Calculated properties

Compound & Symmetry & Method & Result & lab value \\
\hline
BiTm$_{2}$Cs$_{3}$Te$_{6}$ & C2/m, no. 12 & r²SCAN+rVV10 & electrons per atom (filled shells, Cs 5p) 6.0; band centre from the valence band top (filled shells, Cs 5p) -8.59 eV; electrons per atom (filled shells, Tm 5d) 1.8; electrons per atom (filled shells, Bi 6s) 2.0; band centre from the valence band top (filled shells, Bi 6s) -10.26 eV; electrons per atom (filled shells, Bi 6p) 2.4 & - \\
Mg2Au & Pnma & r²SCAN & interband ε2 (3 eV) 6.3; interband ε2 (5 eV) 2.7 & - \\
RbLaCo2Cl8 & R-3 & r²SCAN+U+rVV10 & distance to the next valence band of its spin 0.08 eV & - \\
TcKCl$_{3}$ & C2/c, no. 15 & r²SCAN+rVV10 & electrons per atom (filled shells, K 3p) 6.0; band centre from the valence band top (filled shells, K 3p) -13.56 eV; electrons per atom (filled shells, Tc 4d) 5.7; band centre from the valence band top (filled shells, Tc 4d) -2.90 eV; electrons per atom (filled shells, Cl 3p) 5.5; band centre from the valence band top (filled shells, Cl 3p) -3.80 eV & - \\
InCdAgCl$_{6}$ & P$\bar{3}$1c, no. 163 & r²SCAN+rVV10 & nearest neighbours (In–Cl) 2.53 Å; nearest neighbours (Cd–Cl) 2.62 Å; nearest neighbours (Ag–Cl) 2.74 Å & - \\
CuPt$_{2}$Cr & P4/mmm, no. 123 & r²SCAN & colour CIELAB (L*) 83; colour CIELAB (a*) 0.00; colour CIELAB (b*) 1; colour CIELAB (C*) 1 & - \\
Au$_{2}$Pd$_{2}$Mg$_{3}$ & C2/m, no. 12 & r²SCAN & field gradient Vzz (Pd) -2.05 ×10²¹ V/m²; field gradient's asymmetry (Pd) 0.84; quadrupole coupling size (Pd) 32.7 MHz; highest NQR line (Pd) 8.88 MHz & - \\
La3Au2Sn2 & C2/m & r²SCAN & interband ε2 (0.5 eV) 48; interband ε2 (0.75 eV) 38; interband ε2 (1 eV) 26; interband ε2 (1.25 eV) 19; interband ε2 (1.5 eV) 19; interband ε2 (2 eV) 14 & - \\
(NH4)2NaGaF6 & Fm-3m & r²SCAN + spin-orbit coupling & valence split off energy 0.032 eV; valence spin splitting 0.00 meV; valence spin splitting coefficient α 0.00 eV Å; conduction spin splitting 0.00 meV; conduction spin splitting coefficient α 0.00 eV Å & - \\
Rb2CaHfTe4 & P2/m & r²SCAN+rVV10 & distance to the next valence band 0.17 eV & - \\
In$_{12}$ScY$_{3}$ & P4/mmm, no. 123 & r²SCAN & volume 24 Å³/atom & - \\
La2Ga3Si & P-6m2 & r²SCAN & states at the Fermi level 0.37 per eV per atom & - \\
Li2YAsO & P4/mmm & r²SCAN & field gradient Vzz (As) 2.90 ×10²¹ V/m²; field gradient's asymmetry (As) 0.00; quadrupole coupling size (As) 21.8 MHz; highest NQR line (As) 10.9 MHz; field gradient Vzz (O) -1.88 ×10²¹ V/m²; field gradient's asymmetry (O) 0.00 & - \\
Ta$_{2}$CuLaO$_{7}$Cl & P4/mmm, no. 123 & r²SCAN & electron density of states mass 4.8 m_e; effective density of conduction states at 300 K 2.6e+20 per cm³; distance to the next conduction band of its spin 0.76 eV; hole mass 1.2 m_e; hole density of states mass 3.2 m_e; effective density of valence states at 300 K 1.4e+20 per cm³ & - \\
TiNiZnO$_{4}$ & P4$_{1}$22, no. 91 & r²SCAN+U & field gradient Vzz (Zn) 1.04 ×10²¹ V/m²; field gradient's asymmetry (Zn) 0.61; quadrupole coupling size (Zn) 3.06 MHz; highest NQR line (Zn) 0.864 MHz; field gradient Vzz (Ni) 0.64 ×10²¹ V/m²; field gradient's asymmetry (Ni) 0.19 & - \\
Eu2SF2 & P-3m1 & r²SCAN & magnetisation 1.63 T & - \\
NiNb$_{2}$P & P2$_{1}$/m, no. 11 & r²SCAN & absorption of a small sphere in water (400 to 700 nm) 11 μm²/μm³; absorption of a small sphere in water (700 to 1350 nm) 4.0 μm²/μm³ & - \\
As$_{2}$Se$_{3}$ & C2/m, no. 12 & r²SCAN+rVV10 & bulk modulus 28 GPa & As2Se3 (amorphous): bulk modulus = 14 GPa (adiabatic) \\
LiCrVP$_{2}$O$_{10}$H$_{2}$ & P1, no. 1 & r²SCAN+U shifted to the HSE06 gap & refractive index at 589 nm (at 28° from a) 1.88; refractive index at 589 nm (at 9° from c) 1.92; refractive index at 589 nm (at 42° from b) 2.05 & - \\
SnZrTe & I4/mmm, no. 139 & HSE06 & calculated band gap with spin-orbit coupling 0.00 eV & - \\
Cs2ThPo3 & C2/m & r²SCAN+rVV10 & energy of formation -1.2 eV/atom & - \\
AlInCu$_{2}$Pd$_{2}$Zr$_{2}$ & P$\bar{4}$m2, no. 115 & r²SCAN & interband ε2 (0.5 eV) 16; interband ε2 (0.75 eV) 29; interband ε2 (1 eV) 34; interband ε2 (1.25 eV) 29; interband ε2 (1.5 eV) 23; interband ε2 (2 eV) 12 & - \\
LiY2Ti2O5S2 & Immm & r²SCAN & interband ε2 (0.5 eV) 2.0; interband ε2 (0.75 eV) 4.3; interband ε2 (1 eV) 4.6; interband ε2 (1.25 eV) 1.8; interband ε2 (1.5 eV) 0.23; interband ε2 (2 eV) 0.07 & - \\
rhombohedral Fe$_{17}$Y$_{2}$N$_{3}$ & R$\bar{3}$m, no. 166 & r²SCAN & plasma frequency 1.97 eV; rms Fermi velocity 2.08 ×10⁵ m/s; resistivity times mean free path 30.2 ×10⁻¹⁶ Ω m²; lowest plasma frequency 1.87 eV; highest plasma frequency 2.16 eV; resistivity times mean free path along best axis 27.7 ×10⁻¹⁶ Ω m² & - \\
Ca2Ni4Ge3Si & P-4m2 & r²SCAN & mean Bader basin volume (Ca) 12.8 Å³; mean Bader basin volume (Ni) 15.1 Å³; mean Bader basin volume (Ge) 18.5 Å³; mean Bader basin volume (Si) 16.2 Å³ & - \\
InZn$_{2}$Sr$_{2}$ & Cmmm, no. 65 & r²SCAN & reflectance (450 nm) 54 %; reflectance (550 nm) 49 %; reflectance (633 nm) 59 %; reflectance (650 nm) 61 % & - \\
Li$_{2}$Sr$_{8}$B$_{22}$O$_{43}$H$_{2}$ & P$\bar{1}$, no. 2 & r²SCAN shifted to the HSE06 gap & refractive index at long wavelengths 1.63; electronic permittivity 2.65; refractive index at 589 nm 1.64; birefringence at long wavelengths 0.047; birefringence at 589 nm 0.049; Abbe number 82 & - \\
BiGaIn$_{2}$ & P4/mmm, no. 123 & r²SCAN+rVV10 & states at the Fermi level 0.42 per eV per atom & - \\
Fe$_{2}$La$_{3}$ & C2/m, no. 12 & r²SCAN & mean Bader basin volume (La) 30.1 Å³; mean Bader basin volume (Fe) 24.8 Å³ & - \\
PuIn$_{2}$FeO$_{8}$ & Cmmm, no. 65 & r²SCAN+U & mean electron mass 3.20 m_e & - \\
U$_{2}$CoS$_{5}$ & C2/c, no. 15 & r²SCAN & states at the Fermi level 0.17 per eV per atom & - \\
BiCo$_{2}$Ho$_{5}$ & I4/mcm, no. 140 & r²SCAN & states at the Fermi level 0.59 per eV per atom & - \\